Simulation summary

Si(100)-(2×1), with one OH and one H on each dimer, and every OH on the same side of the row, C atom (in C2H4O2; bonded to 3 H and C) of reacted acetic acid (inserted into a surface Si-Si bond), coverage 0.85 per nm²; PBEsol ΔSCF on r²SCAN+rVV10 geometries (remark: not checked against measurements; other products may be lower); C 1s binding energy shift relative to C bonded to 3 H and C in gas-phase AcOH: -1.99 eV
Rh [Fm3̄m], B step edge (close-packed, triangular microfacet) on the (111) face, no reconstruction, monolayer-high; RPBE on rescaled PBEsol geometries (remark: not checked against measurements; not resolved from the numerical error); step interaction parameter A (E_int/L = A/w² for step length L and terrace width w): 161 meV Å
SiH₂F₂* on Si-terminated PtSi(011) (setting with b < a < c); r²SCAN+rVV10//rev-vdW-DF2 (remark: the same calculation in rev-vdW-DF2 missed its lab check); chemisorption or physisorption energy (negative if bound): -0.28 eV; reaction energy to form it from the gases HF, SiH₄ and H₂: -2.88 eV
polar orthorhombic (Pca21) HfO2 with Er on 6.25% of the cation sites and compensating vacancies on 1.56% of the O sites, (001) film at 0% biaxial strain, one quasi-random Hf30Er2O63 cell; GGA-PBEsol (remark: not checked against measurements); unit-cell edge length a: 5.240 angstrom; b-axis length: 5.032 angstrom; cell parameter c: 5.070 angstrom
a single Co adatom on Cu(111) under 1.5% of biaxial compression; r²SCAN+rVV10; d_TS(ad–Cu), shortest, lowest-barrier hop: 2.32 angstrom; saddle-point height over the outermost atom of the clean surface, lowest-energy hopping path: 1.83 angstrom; q_Bader(TS), lowest-barrier hop: 0.22 e; absolute Hirshfeld spin moment of the adatom at the saddle point of the easiest hop: 2.12 μ_B
ZnInGaO4 [R3m], Ta on Zn's site, ordered model, charge +3, no free-carrier scattering, 1e20 defects/cm³; HSE06 (partly with r²SCAN force constants) + T-matrix and Boltzmann transport (remark: the same calculation in r2SCAN missed its lab check on dopants that give free carriers; the defect's scattering is probably a little low; the real, disordered material conducts heat much less well); average inverse phonon lifetime due to defects at 0.5 THz: 0.11 ns⁻¹; average inverse phonon lifetime due to defects at 1 THz: 2.2 ns⁻¹; average inverse phonon lifetime due to defects at 1.5 THz: 19 ns⁻¹; average inverse phonon lifetime due to defects at 2 THz: 220 ns⁻¹; average inverse phonon lifetime due to defects at 3 THz: 99 ns⁻¹; average inverse phonon lifetime due to defects at 4 THz: 100 ns⁻¹
gas-phase GaF₃···Zn(C₂H₅)₂ adduct formed prior to ligand exchange to Ga(C₂H₅)F₂ and Zn(C₂H₅)F, singlet spin state; ωB97X-D3(BJ); entropy with respect to the infinitely separated reactants (298 K, 1 bar): -172.6 J/(mol K); Ga–C bond length (additional bond between the reactants): 2.39 angstrom; Mayer bond index of the additional Ga–C bond joining the two reactants: 0.25; net charge of the first reactant fragment from Hirshfeld population analysis: -0.16 e
wurtzite-structure AlN with 8.33% of its cation sites occupied by Lu, (0001)-oriented film at -3% epitaxial strain, biaxial, one Al₄₄Lu₄N₄₈ special quasirandom structure, uniform switching through the hexagonal layered (h-BN-type) phase; r²SCAN (remark: the same calculation in r2SCAN+rVV10 missed its lab check; real films switch at far lower fields); theoretical intrinsic coercivity from the steepest slope of the polarization-reversal path, forward: 51.5 MV/cm; intrinsic coercive field from the maximum slope of the switching path, backward: 51.5 MV/cm
the gas-phase dissociation PbMe2 → PbMe + CH3; r²SCAN-D4//ωB97X-D3(BJ) (remark: not checked against measurements); dissociation energy at 0 K: 1.69 eV
monoclinic HfO₂ [P2₁/c], molybdenum at the hafnium position (Mo_Hf), q = +2, defect density 1×10²⁰ cm⁻³, without phonon-carrier scattering; r²SCAN + T-matrix and Boltzmann transport (remark: this method missed its lab check on dopants that give free carriers; the defect's scattering is probably a little low; the host's anharmonic force constants fit less well than usual); average inverse phonon lifetime due to defects at 1.5 THz: 1.6 ns⁻¹; average inverse phonon lifetime due to defects at 2 THz: 5.4 ns⁻¹; average inverse phonon lifetime due to defects at 3 THz: 30 ns⁻¹; average inverse phonon lifetime due to defects at 4 THz: 53 ns⁻¹; average inverse phonon lifetime due to defects at 6 THz: 72 ns⁻¹; average inverse phonon lifetime due to defects at 8 THz: 120 ns⁻¹
amorphous SiO₂ surface with an OH density of 4.1 nm⁻², reaction O-H* + Ru(PhEt)(Et-chd) → O-Ru(PhEt)(Et-chd·H)* (Ru(PhEt)(Et-chd) = (1-ethyl-1,4-cyclohexadiene)(ethylbenzene)ruthenium) at a full inhibitor layer of trimethoxy(propyl)silane (bound by Si(nPr)(OMe)3 + H* → SiC5H13O2* + CH4O; 2.8 per nm²), supercell area of 1.45 nm²; HSE06-D3(BJ)//r²SCAN+rVV10 (remark: not checked against measurements; a structure isn't fully relaxed; from a constrained structure, not a true saddle; one patch of a glass that a learned potential made; the slab has a lower form); transition-state level, with the zero of energy at the separated reactants: 5.66 eV; TS energy on the inhibited surface relative to that on the uninhibited surface, each at its best site: 6.47 eV
interstitial O in a stack of amorphous SiO₂ sandwiched between Mo(110) electrodes, with an excess of 1.8 O per nm², 1.4 Å from the outermost electrode layer at interface 2, areal density 8.9×10¹³ cm⁻²; LAK (remark: one site in one model); defect-induced gain in Bader electrons of the electrode: 0.29; Bader effective charge of the O atom (negative = electrons gained): -1.53 e
a-InZnO (In:Zn = 1:3), Zn atom (bonded to 4 O; 2.62 Å from the defect) at interstitial H (charge +1; as a hydroxyl; nearest metals Zn at 2.3 Å, Zn at 2.4 Å, Zn at 2.5 Å, Zn at 2.6 Å and Zn at 2.7 Å); LAK on r²SCAN geometries (remark: such values missed their lab check; a learned potential made the glass); C_Q (e²qQ/h) of ⁶⁷Zn: 17.6 MHz
gas-phase reaction BCl2(OiPr) → BCl(OiPr) + Cl; a collision-limit estimate on r²SCAN-D4//PBE0-D3(BJ) (remark: not checked against measurements); upper limit of log10 k∞ (k∞ in s⁻¹) at 200 °C: -36.6; upper limit of log10 k∞ (k∞ in s⁻¹) at 300 °C: -27.2; upper limit of log10 k∞ (k∞ in s⁻¹) at 400 °C: -20.6
an isolated pair of neutral Pd and Hg atoms, lowest electronic state found, relative to the separate atoms; scalar-relativistic Hartree-Fock (remark: not checked against measurements); pair interaction energy at an interatomic distance of 0.4 Å: 8208.4 eV; pair interaction energy at an interatomic distance of 0.45 Å: 5717.0 eV; pair interaction energy at an interatomic distance of 0.5 Å: 4104.4 eV; pair interaction energy at an interatomic distance of 0.6 Å: 2270.9 eV; pair interaction energy at an interatomic distance of 0.7 Å: 1310.3 eV; pair interaction energy at an interatomic distance of 0.8 Å: 771.0 eV
isolated system of one neutral iodine atom and one neutral mercury atom, most stable electronic state found, E = 0 for the dissociated atoms; scalar-relativistic Hartree-Fock (remark: not checked against measurements); pair interaction energy at an interatomic distance of 0.4 Å: 9026.0 eV; pair interaction energy at an interatomic distance of 0.45 Å: 6330.1 eV; pair interaction energy at an interatomic distance of 0.5 Å: 4600.8 eV; pair interaction energy at an interatomic distance of 0.6 Å: 2596.3 eV; pair interaction energy at an interatomic distance of 0.7 Å: 1515.2 eV; pair interaction energy at an interatomic distance of 0.8 Å: 919.5 eV